* distorted cubic TaN(100) without adsorbates, surface Ta atom (bonded to 5 N, and to O of the adsorbate; level with the adsorbate-free surface's top heavy atom) beside intact adsorbed NO, surface coverage 0.65 nm⁻²: RPBE ΔSCF on r2SCAN+rVV10 geometries (remark: its lab check passed, but had no case like this; the thin slab distorts; the surface is metastable, as it has a lower form; the slab is probably too thin, so it may be 0.4 eV off; a bond of the surface opens) ΔBE(Ta 4f7/2) vs. the substrate peak 0.28 eV